HSE gives a C substitutional on O (C_O) in alpha-alumina (R3̄c, rhombohedral) (charge -1, spin 1/2, about C2 symmetry, nucleus: O with 4 Al at 1.86 to 1.94 Å, 2.9 Å from the atom with the most spin, mean of 2 alike) a ¹⁷O hyperfine coupling (Axx + Ayy + Azz)/3 of -10.4 MHz, an anisotropic part b of the ¹⁷O hyperfine interaction (A∥ = a_iso + 2b) of -2.60 MHz, a ¹⁷O quadrupole coupling constant of 2.23 MHz, an EFG asymmetry parameter η of 0.68, a N↑ − N↓ in the atom's Voronoi cell of 0.016 electrons and an integrated s spin density inside the atomic PAW sphere of 0.001 electrons.

DD-PBE0 on HSE06 geometries gives a Ru substitutional on Hf (Ru_Hf) in monoclinic hafnium oxide (P2₁/c, monoclinic) (charge -1, spin 1/2, about C1 symmetry, nucleus: O with 1 Ru at 2.00 Å and 2 Hf at 2.04 to 2.06 Å, 2.0 Å from the atom with the most spin) a ¹⁷O hyperfine coupling (Axx + Ayy + Azz)/3 of 0.52 MHz, an anisotropic part b of the ¹⁷O hyperfine interaction (A∥ = a_iso + 2b) of -4.91 MHz, a ¹⁷O quadrupole coupling constant of -3.61 MHz and a N↑ − N↓ in the atom's Voronoi cell of 0.020 electrons.

r²SCAN on HSE06 geometries gives the N-Al pair (N_O–Al_Si) in α-quartz silica (P3₂21, trigonal) (charge +1, spin 1/2, about C1 symmetry, nucleus: O with 1 N at 1.34 Å and 1 Si at 1.73 Å, 1.34 Å from the atom with the most spin) (remark: in a test radical the isotropic part was over 25% off the all-electron value) a ¹⁷O hyperfine coupling (Axx + Ayy + Azz)/3 of -46.4 MHz and an anisotropic part b of the ¹⁷O hyperfine interaction (A∥ = a_iso + 2b) of -47.9 MHz.

PBEsol on HSE06 geometries gives As on O's site in wurtzite ZnO (P63mc) (charge +1, spin 1, about C1 symmetry, nucleus: O with 4 Zn at 1.92 to 1.99 Å, 3.34 Å from the atom with the most spin) a ¹⁷O hyperfine coupling (Axx + Ayy + Azz)/3 of -8.08 MHz, an anisotropic part b of the ¹⁷O hyperfine interaction (A∥ = a_iso + 2b) of -5.38 MHz, a ¹⁷O quadrupole coupling constant of -0.81 MHz and a N↑ − N↓ in the atom's Voronoi cell of 0.066 electrons.

HSE predicts that Fe on Ga's site in β-Ga2O3 (C2/m) (charge +1, spin 2, on the Ga site with 6 O at a mean 2.00 Å, about C1 symmetry, nucleus: O with 3 Ga at 1.86 to 2.04 Å and 1 Fe at 2.16 Å, 2.16 Å from the atom with the most spin) (remark: the ground state is unsure) has a ¹⁷O hyperfine coupling (Axx + Ayy + Azz)/3 of -12.3 MHz, an anisotropic part b of the ¹⁷O hyperfine interaction (A∥ = a_iso + 2b) of -4.05 MHz, a ¹⁷O quadrupole coupling constant of -2.36 MHz, an EFG asymmetry parameter η of 0.41, a N↑ − N↓ in the atom's Voronoi cell of 0.085 electrons and an integrated s spin density inside the atomic PAW sphere of 0.006 electrons.

HSE predicts that the N interstitial (Nᵢ) in IGZO (P2/m, monoclinic) (Ga and Zn ordered in rows, charge +1, spin 1, about Cs symmetry, nucleus: O with 1 Zn at 2.00 Å and 3 In at 2.14 to 2.17 Å, 2.84 Å from the atom with the most spin, mean of 2 alike) (remark: this charge is never the stable one) has a ¹⁷O hyperfine coupling (Axx + Ayy + Azz)/3 of -3.80 MHz, an anisotropic part b of the ¹⁷O hyperfine interaction (A∥ = a_iso + 2b) of -2.00 MHz, a ¹⁷O quadrupole coupling constant of 0.92 MHz, an EFG asymmetry parameter η of 0.82, a N↑ − N↓ in the atom's Voronoi cell of 0.026 electrons and an integrated s spin density inside the atomic PAW sphere of 0.001 electrons.

PBEsol on HSE06 geometries gives the C interstitial (Cᵢ) in m-zirconia (charge +3, spin 1/2, about C1 symmetry, nucleus: O with 1 C at 1.35 Å and 3 Zr at 2.25 to 2.43 Å, 1.35 Å from the atom with the most spin) (remark: this charge is never the stable one) a ¹⁷O hyperfine coupling (Axx + Ayy + Azz)/3 of -19.6 MHz, an anisotropic part b of the ¹⁷O hyperfine interaction (A∥ = a_iso + 2b) of -15.8 MHz, a ¹⁷O quadrupole coupling constant of -7.15 MHz and a N↑ − N↓ in the atom's Voronoi cell of 0.096 electrons.

PBEsol on HSE06 geometries gives a Ga substitutional on Hf (Ga_Hf) in HZO (Pc, monoclinic) (polar orthorhombic phase, Hf and Zr in alternate (001) planes, charge 0, spin 1/2, about C1 symmetry, nucleus: O with 1 Hf at 2.03 Å, 1 Ga at 2.05 Å and 1 Zr at 2.15 Å, 2.55 Å from the atom with the most spin) (remark: a lower, rearranged state exists) a ¹⁷O hyperfine coupling (Axx + Ayy + Azz)/3 of -10.1 MHz, an anisotropic part b of the ¹⁷O hyperfine interaction (A∥ = a_iso + 2b) of -22.0 MHz, a ¹⁷O quadrupole coupling constant of -1.92 MHz and a N↑ − N↓ in the atom's Voronoi cell of 0.141 electrons.